DFT results

crystal, system, theory, remark, result
HCOOH* → CHOH* + O* on Ru(0001) precovered with 1.3 hfac nm⁻², "1.59 nm² cell, hfac: hexafluoroacetylacetonate", harmonic transition-state theory on rev-vdW-DF2, this method missed its lab check on clean surfaces' barriers; an adsorbed state may be short-lived, log10 kf(200 °C) in s⁻¹ 2.6; log10 kf(300 °C) in s⁻¹ 4.2; log10 kf(400 °C) in s⁻¹ 5.4
the reaction Si2H6* → SiH3SiH2* + H* on Ni/Si-terminated NiSi(111) precovered with 2.6 PF3 per nm², 1.16 nm² cell, harmonic transition-state theory on optB88-vdW//rev-vdW-DF2, "the same calculation in rev-vdW-DF2 missed its lab check on clean surfaces' barriers; the layer rearranges into a higher form than its reference, and a lower one may exist", log10 kf(200 °C) in s⁻¹ 6.4; log10 kf(300 °C) in s⁻¹ 7.4; log10 kf(400 °C) in s⁻¹ 8.0; base-10 logarithm of the per-site reverse rate constant in s⁻¹ at 300 °C and unit coverages -2.0
the reaction Ir(CH2CHCHCH2)(Cp)* → Ir(CH2CHCCH2)(Cp)* + H* on Ir(211) precovered with 7.7 CO per nm², 1.82 nm² cell, harmonic transition-state theory on RPBE//rev-vdW-DF2, "may be too fast, as any rise to the separated fragments isn't counted; the reactant is unbound in this method, so this means little", log10 kf(200 °C) in s⁻¹ 5.9; log10 kf(300 °C) in s⁻¹ 7.3; log10 kf(400 °C) in s⁻¹ 8.2
surface reaction NH3_ads → NH2_ads + H_ads on Mo(321) with 1.2 × 10¹⁴ cm⁻² of preadsorbed C6H6, 1.67 nm² of surface per periodic cell, harmonic transition-state theory on rev-vdW-DF2, this method missed its lab check on clean surfaces' barriers, log10 kf(200 °C) in s⁻¹ 7.3; log10 kf(300 °C) in s⁻¹ 8.1; log10 kf(400 °C) in s⁻¹ 8.7; base-10 logarithm of the per-site reverse rate constant in s⁻¹ at 300 °C and unit coverages -4.4
surface reaction CCCHCHO_ads → CCCHCO_ads + H_ads on single-crystal Rh(100), -, harmonic transition-state theory on r2SCAN+rVV10//rev-vdW-DF2, the same calculation in rev-vdW-DF2 missed its lab check on barriers, log10 kf(200 °C) in s⁻¹ 8.2; log10 kf(300 °C) in s⁻¹ 9.1; log10 kf(400 °C) in s⁻¹ 9.8; base-10 logarithm of the per-site reverse rate constant in s⁻¹ at 300 °C and unit coverages 6.7
PH2* → PH* + H* step on the (101) face of Al/Cu-terminated θ-CuAl2, -, harmonic transition-state theory on r2SCAN+rVV10//rev-vdW-DF2, the same calculation in rev-vdW-DF2 missed its lab check on barriers, log10 kf(200 °C) in s⁻¹ 6.9; log10 kf(300 °C) in s⁻¹ 8.0; log10 kf(400 °C) in s⁻¹ 8.8; base-10 logarithm of the per-site reverse rate constant in s⁻¹ at 300 °C and unit coverages 5.3
reaction Ti(N(CH3)2)3(Cp)* → Ti(N(CH3)2)3* + (Cp)* on Si-terminated C54-TiSi2(111) precovered with 3.3 N(CH3)2 per nm², 1.82 nm² of surface per periodic cell, harmonic transition-state theory on rev-vdW-DF2, "this method missed its lab check on clean surfaces' barriers; may be too fast, as any rise to the separated fragments isn't counted", "log10 kf(200 °C) in s⁻¹ -13.8; log10 kf(300 °C) in s⁻¹ -9.4; log10 kf(400 °C) in s⁻¹ -6.3; log10 of the reactive sticking probability at 300 °C, assuming no blocking by the layer -22.2"
decomposition of N(CH3)2* to CH3N* + CH3* on D0₂₃-structured (I4/mmm) ZrAl3(110) with Al termination, -, harmonic transition-state theory on rev-vdW-DF2, this method missed its lab check on barriers, log10 kf(200 °C) in s⁻¹ -7.3; log10 kf(300 °C) in s⁻¹ -3.5; log10 kf(400 °C) in s⁻¹ -0.8; base-10 logarithm of the per-site reverse rate constant in s⁻¹ at 300 °C and unit coverages -6.6
the reaction Al(CH3CH(CH2)CH3)(Cp)* → Al(Cp)* + CH3CH(CH2)CH3* on Al-terminated NiAl(100), -, harmonic transition-state theory on rev-vdW-DF2, "this method missed its lab check on barriers; an adsorbate's ring lies on the surface, and has nearly left its metal", log10 kf(200 °C) in s⁻¹ 6.3; log10 kf(300 °C) in s⁻¹ 7.4; log10 kf(400 °C) in s⁻¹ 8.1; base-10 logarithm of the per-site reverse rate constant in s⁻¹ at 300 °C and unit coverages 4.3
elementary step Ru(CH3)Cl3* + H* → RuCl3* + CH4* on Al/Ru-terminated RuAl(110), -, harmonic transition-state theory on r2SCAN+rVV10//rev-vdW-DF2, "the same calculation in rev-vdW-DF2 missed its lab check on barriers; the saddle is only one stage's, and another may be higher; DFT didn't follow the whole path; the slab's lower magnetic state isn't used", "log10(kf/s⁻¹) at 200 °C, per site at unit coverages 1.4; log10(kf/s⁻¹) at 300 °C, per site at unit coverages 3.5; log10(kf/s⁻¹) at 400 °C, per site at unit coverages 5.1; base-10 logarithm of the per-site reverse rate constant in s⁻¹ at 300 °C and unit coverages 8.3"
"transfer of SiCl from adsorbed cyclo[C(CH2CH3)(SiCl)CHCHCHCH] to the (Co,Si)-terminated (110) face of CoSi2 to leave an adsorbed EtCp ligand", -, harmonic transition-state theory on r2SCAN+rVV10//rev-vdW-DF2, the same calculation in rev-vdW-DF2 missed its lab check on barriers, log10 kf(200 °C) in s⁻¹ 6.5; log10 kf(300 °C) in s⁻¹ 7.8; log10 kf(400 °C) in s⁻¹ 8.7; base-10 logarithm of the per-site reverse rate constant in s⁻¹ at 300 °C and unit coverages 1.1
the reaction HfF4* + H* → HfF3* + HF* on Hf/N-terminated HfN(100), -, harmonic transition-state theory on rev-vdW-DF2, "this method missed its lab check on barriers; a lower path, on which other bonds change too, may exist; freeing the products takes more than this barrier; a lower minimum lies just before the saddle; only an estimate, as no saddle converged; a reactant or product has no intact minimum", "log10(kf/s⁻¹) at 200 °C, per site at unit coverages -15.3; log10(kf/s⁻¹) at 300 °C, per site at unit coverages -10.2; log10(kf/s⁻¹) at 400 °C, per site at unit coverages -6.6"
reaction SiCl4* → SiCl3* + Cl* on Si-terminated NiSi2(111) precovered with 3.5 CH3 per nm², 1.15 nm² of surface per periodic cell, harmonic transition-state theory on r2SCAN+rVV10//rev-vdW-DF2, the same calculation in rev-vdW-DF2 missed its lab check on clean surfaces' barriers; the saddle is mainly another motion than the bond's breaking, "log10 kf(200 °C) in s⁻¹ 0.6; log10 kf(300 °C) in s⁻¹ 2.6; log10 kf(400 °C) in s⁻¹ 4.1; base-10 logarithm of the per-site reverse rate constant in s⁻¹ at 300 °C and unit coverages -4.9; log10 of the reactive sticking probability at 300 °C, assuming no blocking by the layer -9.7"
decomposition of Si3H8* to SiH3SiHSiH3* + H* over Co/Si-terminated CoSi(100) in the presence of coadsorbed CH2CHCH2 (3.4 nm⁻²), 1.17 nm² of surface per periodic cell, harmonic transition-state theory on RPBE//rev-vdW-DF2, "the layer rearranges into a higher form than its reference, and a lower one may exist; it may split as it lands; the reactant is unbound in this method, so this means little", log10 kf(200 °C) in s⁻¹ 7.8; log10 kf(300 °C) in s⁻¹ 8.5; log10 kf(400 °C) in s⁻¹ 9.0
reaction SiH2I2* → SiH2I* + I* on Si-terminated PtSi(011) (axes b < a < c) precovered with 4.4 PF3 per nm², 1.58 nm² of surface per periodic cell, harmonic transition-state theory on rev-vdW-DF2, "this method missed its lab check on clean surfaces' barriers; the layer has a lower arrangement that the search missed; the surface itself rearranges; the layer rearranges into a higher form than its reference, and a lower one may exist; the search may have missed a lower arrangement of the layer", log10 kf(200 °C) in s⁻¹ 5.8; log10 kf(300 °C) in s⁻¹ 6.9; log10 kf(400 °C) in s⁻¹ 7.7
the reaction SiH4* → SiH3* + H* on Si-terminated NbSi2(10-12) precovered with 7.8 CH3 per nm², 1.53 nm² cell, harmonic transition-state theory on rev-vdW-DF2, "this method missed its lab check on clean surfaces' barriers; the surface itself rearranges; the layer rearranges into a higher form than its reference, and a lower one may exist; may include a further rebuilding of the surface", log10 kf(200 °C) in s⁻¹ 12.8; log10 kf(300 °C) in s⁻¹ 12.9; log10 kf(400 °C) in s⁻¹ 12.9; base-10 logarithm of the per-site reverse rate constant in s⁻¹ at 300 °C and unit coverages 7.9
transfer of one nitrogen atom from adsorbed MoN(CO)2 to the Mo/N-terminated β-Mo2N(001) surface to leave adsorbed Mo(CO)2, -, harmonic transition-state theory on RPBE//rev-vdW-DF2, -, log10 kf(200 °C) in s⁻¹ 5.2; log10 kf(300 °C) in s⁻¹ 6.7; log10 kf(400 °C) in s⁻¹ 7.7